DFT results

Calculations on a surface Ti atom (bonded to 4 O, and to 2 F of the adsorbate; 0.8 Å below the adsorbate-free surface's top heavy atom) beside reacted NF3 (split into NO (with O from the slab, with no bond to the surface) and 3 × F (on Ti)) on pristine (101) facet of anatase TiO₂ (surface concentration Γ = 0.86 nm⁻²) with r²SCAN ΔSCF on r²SCAN+rVV10 geometries (remark: its lab check passed, but had no case like this; its calibration, in a metal, may not carry over; other products may be lower; less sure for a transition metal in a compound) yield a core-level Ti 2p3/2 binding energy (from the vacuum level of the adsorbate-free surface, calibrated to one measured line) of 463.85 eV.